Task: estimate the r²SCAN on HSE06 geometries result for Ru on Al's site in α-Al2O3 (space group R-3c) (charge 0, spin 1/2, about C3 symmetry, nucleus: Al with 6 O at 1.85 to 1.99 Å, 3.54 Å from the atom with the most spin, mean of 3 alike) (remark: the isotropic part lacks core polarization).
Answer: isotropic ²⁷Al hyperfine coupling a 3.39 MHz and axial ²⁷Al hyperfine coupling b (A∥ = a + 2b) 0.72 MHz

Task: estimate the r²SCAN on r²SCAN+rVV10 geometries result for a C atom (in C14H17Ru; bonded to H, 2 C and Ru; one of 4 alike) of reacted Ru(EtCp)2 (split into C14H17Ru (on Ta) and H (on Ta)) on clean Ta(110) (coverage 0.81 per nm²) (remark: other products may be lower; a charge-transfer final state, so the main line may lie higher).
Answer: Bader charge of C (with the core hole, counting its charge) -1.25 e and adsorbate's gain of Bader electrons with the core hole (which overstates the charge transfer) 0.76

Task: estimate the LC-ωPBE-D3(BJ)/SMD//B3LYP-D4 with no outer waters and a literature proton hydration energy result for the aqueous equilibrium [Cr(C2H8NO)(OH)(H2O)4]³⁺ ⇌ [Cr(C2H6NO)(H2O)4]²⁺ + H2O + H⁺ (ligand, in any protonation state: ethanolamine) (remark: the same calculation in ωB97M-V/SMD missed its lab check; the method's mean absolute error on like measurements is 4.1 log units).
Answer: pKa at 25 °C -2.3

Task: estimate the r²SCAN+rVV10 result for the band of the O-H stretch of weakly hydrogen-bonded OH bonded to Si (the lower in wavenumber of 2 such; one mode per cell) at the reacting site after the step Sn-O-H* + HfCl4 → Sn-O-HfCl3* + HCl (earlier: SnCl4 binds at O-H and loses Cl as HCl, then H2O replaces the grafted group's Cl with OH, releasing HCl (three times)) on α-cristobalite SiO2(101) with a single-silanol density of 4.9 nm⁻² (1.6 nm² cell) (remark: such values missed their lab check in r2SCAN+rVV10; the product may have lower forms).
Answer: harmonic wavenumber 3699 cm-1 and harmonic wavenumber with D in place of H 2694 cm-1

Task: estimate the r²SCAN with a full core hole result for an O atom (neighbours Ga at 1.80 Å (which has 4 O), Zn at 1.88 Å (4 O), Zn at 2.03 Å (4 O)) in amorphous Ga-Zn-O with Ga:Zn = 1:1 (defect-free, quenched sample 2, 1 eV broadening, energy scale calibrated to ZnO's measured peak) (remark: not checked against measurements; a learned potential made the glass).
Answer: peak cross-section of the O K-edge absorption (1st of 3 peaks) 0.82 Mb, peak cross-section of the O K-edge absorption (2nd of 3 peaks) 1.18 Mb and peak cross-section of the O K-edge absorption (3rd of 3 peaks) 0.42 Mb

Q: What does r²SCAN+rVV10//rev-vdW-DF2 give for hydrogen transfer from cyclo[CH2CH2CH2CH2CH]* to the mixed Mo–Si-terminated tetragonal MoSi2(110) surface, giving cyclo[CH2CH2CH2CHCH]* + H* (remark: not checked against measurements)?
A: The reaction energy (each species adsorbed separately) is -0.04 eV.

Q: What does r²SCAN+rVV10 give for the band of the antisymmetric B-Cl stretch of Cl bonded to B (one mode per cell) at the reacting site after the step BCl3(g) → BCl2* + Cl* (at two bonded surface atoms (bare Si and bare Si)) on otherwise H-terminated Si(110) (1.3 nm² cell) (remark: the product may have lower forms)?
A: The harmonic wavenumber is 878 cm-1 and the harmonic wavenumber with D in place of H is 878 cm-1.

Q: What does r2SCAN give for an O atom (bonded to 1 Ga and 2 Zn; 2.72 Å from the defect) at an O vacancy (charge 0; the missing O was bonded to 3 Ga and 1 Zn; nearest metals Ga at 1.6 Å, Ga at 1.7 Å, Ga at 2.1 Å, Zn at 2.4 Å and Ga at 3.1 Å) in amorphous Ga-Zn-O with Ga:Zn = 1:2 (remark: not checked against measurements; a learned potential made the glass; with the core hole its sign may differ)?
A: The initial-state O 1s binding-energy shift (relative to its element's mean in the defect-free film) is 0.01 eV and the initial-state O 1s binding-energy shift (relative to the same atom without the defect) is -0.02 eV.